DFT results

formula  symmetry  case  lab value  method  result
C54 titanium disilicide  Fddd, no. 70  -  -  PBEsol+DMFT  largest lasting moment of a d shell in the paramagnet 0.094 μB; largest instantaneous moment of a d shell 1.637 μB; mass enhancement of the quasiparticles 1.094
rhombohedral CaHfN<sub>2</sub> (calcium hafnium nitride)  R-3m, no. 166  -  -  GGA-PBEsol  volume 12.7 Å³ per atom
rhombohedral AlBN<sub>2</sub>  R3m, no. 160  at p = 20 GPa  -  DD-RSH-CAM  computed band gap 5.05 eV
cubic MgSc<sub>3</sub>O (magnesium scandium oxide)  Pm-3m, no. 221  -  -  LDA  density of states within about 0.2 eV of the Fermi level 0.599 states/eV per atom; shear modulus (Hill average) 70.15 GPa; Young's modulus (Hill average) 170.4 GPa; elastic constant C11 179.8 GPa; elastic constant C12 59.10 GPa; elastic constant C44 77.58 GPa
trigonal KPbTlBr<sub>6</sub> (potassium lead thallium bromide)  P312, no. 149  -  -  LDA  volume 34.4 Å³ per atom
CuCo2Al3  P4/mmm  on the lattice of AgCo2Al3  -  PET-OMat-S (machine-learned potential)  lowest optical phonon at the zone centre (negative if imaginary) 87.72 cm⁻¹
tetragonal Zr<sub>2</sub>GaSb<sub>3</sub> (zirconium gallium antimonide)  P-4m2, no. 115  -  -  r²SCAN  formation energy -0.66 eV per atom
orthorhombic SiC (carborundum)  Pmm2, no. 25  -  SiC (α, P63mc): band gap = 3.1 eV (300 K)  HISS  computed band gap 1.79 eV